| Compound | Space group | Theory | Remark | Electron effective mass [electron masses] |
|---|---|---|---|---|
| Br1 Cl4 I3 | Pm, no. 6 | HSE06+D3(BJ) | doubtful | 1.59 |